Simulation summary

- CrPdO4 [I41md, tetragonal], (100) surface, t_film = 9.5 Å: HISS ionization potential 8.2 eV
- ZnSnSe2 [Pmn21, orthorhombic]: r2SCAN+rVV10 (remark: doubtful: so small a gap may close between the k-points) strong-absorption onset (α = 10 μm⁻¹) 1.455 eV, reflectivity R(λ = 589 nm) 44.93 %, n(589 nm) 4.165, imaginary part of the refractive index at 589 nm 1.891, n(193 nm) 1.694, imaginary part of the refractive index at 193 nm 1.851
- Al4Si4Te3Se [Pm, monoclinic]: DFT-LDA (remark: doubtful: it includes the strain energy of another functional's geometry) alloy formation enthalpy from the R-3m parent compounds AlSiTe and AlSiSe 3.938 meV/atom
- Pt7MnGe2 [I4/mmm, tetragonal]: HSE (remark: doubtful: it includes the strain energy of another functional's geometry) formation energy -0.6 eV atom⁻¹
- OsLaRb2O6 [Fm-3m, cubic], barium substituting for lanthanum (Ba_La), 1 of 4 replaced: HSE substitution energy 2.5 eV
- Ga2TaTi3N2 [P3m1, trigonal], tungsten substituting for titanium (W_Ti) (site 2 of 3), 1 of 12 replaced: r2SCAN+rVV10 substitution energy 2.4 eV
- Al2Cu3NiHf2 [P3m1, trigonal], (11-20) surface, t_film = 8.3 Å: HSE calculated band gap Eg 0.0 eV
- SnSb3 [R-3m, rhombohedral], lead substituting for antimony (Pb_Sb), 1 of 24 replaced: HSE DOS within ~0.4 eV of EF 0.298 states/eV per atom